Crystal; Symmetry; Method; Remark; Enthalpy of formation [eV per atom]; experiment
GaIn3As2BiSb; Cm; SCAN; doubtful: it includes the strain energy of another functional's geometry; -0.2; -
Ru2IrAg; Pmmm; MACE-MPA-0 (machine-learned potential); -; 0.4; -
Co1 Pd1 Si2; #4; mBEEF; doubtful: it includes the strain energy of another functional's geometry; -0.4; -
C2 Ti1 V3; #156; DFT-HSE06; -; -0.6; -
wurtzite HgSe; P63mc; DFT-HSE06; doubtful: it includes the strain energy of another functional's geometry; -0.3; HgSe (F-43m): formation enthalpy = -10.35 kcal/mol, or -0.2244 eV/atom (298 K)
Cd2LaZn3; P6/mmm; DFT-HSE06; doubtful: it includes the strain energy of another functional's geometry; -0.3; -
C2 Mo3; #167; DFT-r2SCAN; -; -0.1; C2 Mo3 (phase not stated): formation enthalpy = -64 kJ/mol
Ti2V3Ni; R-3m; DFT-HSE06; -; -0.1; -
In2GaP2Sb; I-4m2; DFT-PBEsol; -; -0.1; -
In3 P2 Sb1; #115; DFT-r2SCAN; -; -0.3; -
Be1 Cd5 S4 Se2; #25; SCAN; doubtful: it includes the strain energy of another functional's geometry; -0.8; -
RbLaPbF6; P3; DFT-HSE06; -; -3.4; -